- nitrogen vacancy near the interface of (0001)-oriented GaN with HfO2, 3.5 Å into the GaN from interface 2, the N face, (000-1), of GaN against HfO2, at a site bonded to 4 Ga: TASK (remark: one site in one model; the same calculation in HSE06 missed its lab check) E(+3/+1) − EV, with EV of GaN 0.24 eV, E(+1/-1) − EV, with EV of GaN 2.65 eV
- F-decorated V_N near the interface between SiO2 and the polar GaN surfaces, 5.9 Å into the GaN from interface 2, the N face, (000-1), of GaN against SiO2: TASK (remark: one site in one model; a metastable level in HSE06; the same calculation in HSE06 missed its lab check) E(+2/+1) − EV, with EV of GaN 2.73 eV, E(+1/0) − EV, with EV of GaN 2.07 eV
- O interstitial defect near the Al2SiO5–GaN(0001) interface, 0.0 Å into the amorphous Al2SiO5 from interface 2, the N face, (000-1), of GaN against Al2SiO5, bonded to 1 Al + 3 Ga at charge +2, bonded to 1 Ga + 2 Si at charge -2: HISS (remark: one site in one model; includes a wider rearrangement of the stack; the defect moves or rebonds away from this site; its depth differs with its charge; the same calculation in HSE06 missed its lab check) E(+2/0) − EV, with EV of GaN 1.74 eV
- V_N–H complex near the pseudomorphic Al0.25Ga0.75N/GaN(0001) interface, 1.6 Å into the Al0.25Ga0.75N from interface 2, the N face, (000-1), of GaN against Al0.25Ga0.75N: HISS (remark: one site in one model; a metastable level in HSE06; the passivant doesn't stay bonded at the defect; the same calculation in HSE06 missed its lab check) E(+2/+1) − EV, with EV of GaN 2.91 eV
- near-interface V_Ga, fully strained (pseudomorphic) Al0.5Ga0.5N on GaN(0001), 1.6 Å into the GaN from interface 2, the N face, (000-1), of GaN against Al0.5Ga0.5N, at a site bonded to 4 N: r2SCAN (remark: one site in one model; a metastable level in HSE06; the defect moves or rebonds away from this site; not converged with the cell's size; the same calculation in HSE06 missed its lab check) E(+3/+2) − EV, with EV of GaN 0.43 eV
- N vacancy near the Si3N4/polar-GaN interfaces, 1.4 Å into the GaN from interface 1, the Ga face, (0001), of GaN against Si3N4: r2SCAN (remark: one site in one model; the same calculation in HSE06 missed its lab check) E(+1/0) − EV, with EV of GaN 2.36 eV
- an N dangling bond (backed by three Ga) with added F near the interface of Al2O3 on GaN(0001), 1.3 Å into the GaN from interface 2, the N face, (000-1), of GaN against Al2O3: HISS (remark: one site in one model; a lower structure may be missing; the passivant doesn't stay bonded at the defect; the defect moves or rebonds away from this site; its depth differs with its charge; the same calculation in HSE06 missed its lab check) E(-1/-2) − EV, with EV of GaN 2.47 eV